Calculated properties

* IrO2 [P42/mnm], (001) surface, 4.7 Å film: PBEsol E_surf 2.95 J/m^2
* YSc2InAlN5 [#44], (010) slab, 4.6 Å film: PET-OMat-S (machine-learned potential) E_surf 0.80 J/m^2
* NaNbO3 [R3c], (11-20) surface, 8.2 Å film: LDA (remark: doubtful: it includes the strain energy of another functional's geometry) E_surf 1.31 J/m^2
* Ag2HgSiTe4 [I-42m], (100) surface, 15.7 Å film: rev-vdW-DF2 (remark: doubtful: it includes the strain energy of another functional's geometry) E_surf 0.44 J/m^2
* LiMnS2 [#166], (11-20) slab, 3.5 Å film: MACE-MPA-0 (machine-learned potential) (remark: not the ground state) E_surf 0.34 J/m^2
* coloradoite (HgTe), (110) slab, 11.5 Å film: PET-OMat-S+D3(BJ) (machine-learned potential) E_surf 0.27 J/m^2
* ZrO2 [Pnma], (010) surface, 5.1 Å film: SevenNet-0 (machine-learned potential) E_surf 1.38 J/m^2 [measured: ZrO2 (phase not stated): mean surface energy 0.6 J/m²]
* Hf3C2N [#12], (100) slab, 6.8 Å film: PBE (remark: doubtful: it includes the strain energy of another functional's geometry) E_surf 1.59 J/m^2
* WP [#109], (110) slab, 3.4 Å film: PBE E_surf 2.00 J/m^2
* Ta3CN2 [#38], (010) slab, 18.3 Å film: PBEsol E_surf 3.48 J/m^2
* hexagonal close-packed Pb, (0001) slab, 17.9 Å film: MEAM (force field) E_surf 0.35 J/m^2 [measured: Pb (fcc, Fm-3m): mean surface energy 0.61 J/m² (value for 0 K)]
* TaWN2 [#187], (11-20) slab, 5.8 Å film: PET-MAD-S 1.6 (machine-learned potential) E_surf 2.37 J/m^2
* PtPdGeSi [#26], (010) slab, 18.3 Å film: PET-OMAD-S (machine-learned potential) E_surf 1.65 J/m^2
* ordered In0.8Al0.2As [#119], (100) slab, 8.5 Å film: r2SCAN (remark: doubtful: it includes the strain energy of another functional's geometry) E_surf 0.61 J/m^2
* CoCuAl [#107], (110) slab, 4.0 Å film: WC (remark: doubtful: it includes the strain energy of another functional's geometry) E_surf 2.06 J/m^2
* CaF2-type PtAl2, (111) slab, 17.0 Å film: PW91 (remark: doubtful: it includes the strain energy of another functional's geometry) E_surf 1.16 J/m^2
* FeNiB2 [#38], (010) slab, 4.3 Å film: RPBE (remark: doubtful: it includes the strain energy of another functional's geometry) E_surf 2.90 J/m^2
* rock-salt TiN [Fm-3m], (110) surface, 4.5 Å film: LDA (remark: doubtful: it includes the strain energy of another functional's geometry) E_surf 3.40 J/m^2
* tetragonal AgGaS2, (110) slab, 10.0 Å film: PBE+D3(BJ) (remark: doubtful: it includes the strain energy of another functional's geometry) E_surf 0.60 J/m^2
* IrSbS [#31], (100) slab, 5.8 Å film: PET-MAD-S 1.6 (machine-learned potential) E_surf 1.56 J/m^2
* perovskite LaLuO3, (100) slab, 11.8 Å film: LDA E_surf 1.29 J/m^2
* ordered Ga0.5Al0.5N [#156], (11-20) slab, 4.8 Å film: LDA (remark: doubtful: it includes the strain energy of another functional's geometry) E_surf 2.32 J/m^2
* GaAlPSb [#160], (11-20) slab, 8.3 Å film: PBE+D3 (remark: doubtful: it includes the strain energy of another functional's geometry) E_surf 0.67 J/m^2
* NaCl-type SnSe, (001) slab, 6.0 Å film: PBE (remark: doubtful: it includes the strain energy of another functional's geometry) E_surf 0.16 J/m^2
* InLiO [P4/mmm], (110) surface, 8.6 Å film: PBEsol (remark: doubtful: it includes the strain energy of another functional's geometry) E_surf 0.55 J/m^2
* Sr2ZrTiO6 [#87], (100) slab, 5.6 Å film: PBEsol E_surf 0.99 J/m^2
* β-NbNO, (010) slab, 5.0 Å film: SevenNet-0+D3(BJ) (machine-learned potential) E_surf 2.54 J/m^2
* HfTiGe2Si2 [#22], (110) slab, 6.5 Å film: PBE E_surf 1.47 J/m^2
* AgCoO2 [#166], (11-20) slab, 7.1 Å film: PET-MAD-S 1.6 (machine-learned potential) E_surf 1.72 J/m^2
* α-quartz GeO2 [#154], (0001) slab, 5.7 Å film: r2SCAN E_surf 1.91 J/m^2
* HfSiC2 [#186], (10-10) slab, 5.8 Å film: PET-OMat-S+D3(BJ) (machine-learned potential) E_surf 1.75 J/m^2
* Ta2NbC3 [#164], (10-10) slab, 10.9 Å film: PBEsol E_surf 3.66 J/m^2